- MgIn₃ (Fmmm): HSE06 hybrid DFT density of states within about 0.4 eV of the Fermi level 0.373 states/eV per atom
- PtSSe (C2/m): r²SCAN+rVV10 lowest optical phonon at the zone centre (negative if imaginary) 100.3 cm⁻¹
- half-Heusler NbRhSn: DFT (PBEsol) lowest optical phonon at the zone centre (negative if imaginary) 189.6 cm⁻¹, mean lattice thermal conductivity at 300 K 17.62 W/(m K), mean lattice thermal conductivity at 300 K with a single isotope of each element 18.05 W/(m K)
- CrNiSe2 (P-31m), on the lattice of TiCrSe2: BLYP (remark: doubtful) net moment 0.8 μB per atom
- ordered K₀.₅Na₀.₅AgSe (P3̄m1): LMBJ calculated band gap 1.3 eV
- MgZn₂SeTe₂ (Imm2), under +2.25% shear between [100] and [010]: MN15 calculated band gap 3.5 eV
- ordered Mg₀.₅Cd₀.₅SnAs₂ (I4̄): r2SCAN meta-GGA energy of formation -0.3 eV per atom
- ordered InI₀.₅Cl₀.₅Br₂ (P1): r²SCAN+rVV10 (remark: doubtful: it includes the strain energy of another functional's geometry) energy of formation -1.2 eV per atom
- CdZn₂SeTe₂ (P2): r2SCAN meta-GGA lowest optical phonon at the zone centre (negative if imaginary) 28.02 cm⁻¹
- Sr₃Mg₂Cu₂As₄ (P3̄m1): LDA+SOC (remark: without LO-TO splitting) top optical phonon 297 cm⁻¹
- MgCdZnS₃ (R3m): r2SCAN meta-GGA (remark: without LO-TO splitting) top optical phonon 365 cm⁻¹
- SrMg₂Ti₂O₇ (Imm2): rigid-ion Morse (force field) (remark: doubtful) shear modulus (Hill average) 77.38 GPa, Young's modulus (Hill average) 200.8 GPa, Poisson's ratio (Hill average) 0.298, longitudinal speed of sound in a polycrystal 7.950 km/s, transverse speed of sound in a polycrystal 4.267 km/s, elastic Debye temperature 634.0 K
- YAgSe₂ (P2₁2₁2₁): vdW-DF2 energy of formation -1.3 eV per atom
- CsICl₆ (R3̄m): DFT (PBEsol) energy of formation -0.8 eV per atom
- Li₂ZnSiS₂Te₂ (C2): r²SCAN+SOC (remark: doubtful) hole mass (harmonic mean over directions) 1.339 m_e
- Pd₇Co (Fm3̄m): DFT (PBEsol) volume 14 Å³ per atom
- GeSi₅ (I4̄m2), uniaxially strained by -3% along [110]: DFT (PBEsol) energy relative to the unstrained cell 6.639 meV/atom, uniaxial stress, positive in tension -3.312 GPa
- LaCuPdIn (R3m): PET-OMat-S (machine-learned potential) bulk modulus 65 GPa
- MgAlGaO₄ (Imma): r2SCAN meta-GGA energy of formation -2.8 eV per atom
- CaGa₄P₄S (R3m): PET-MAD-S 1.6 (machine-learned potential) energy of formation -0.7 eV per atom
- NbRhPb (F4̄3m): r2SCAN meta-GGA volume 20 Å³ per atom
- K₂Li₄BiAs (Pmm2): DFT (PBEsol) bulk modulus 18 GPa
- KNa₂Au₃SbAs (R3m): PET-OMat-S+D3(BJ) (machine-learned potential) volume 24 Å³ per atom
- KInC₂O₆ (R3̄), (0001) in-plane biaxial strain of -0.8%: DFT (PBEsol) lowest optical phonon at the zone centre (negative if imaginary) 102.8 cm⁻¹, mean electronic relative permittivity 2.790, long-wavelength refractive index (mean over directions) 1.670, birefringence (extraordinary less ordinary index) -0.252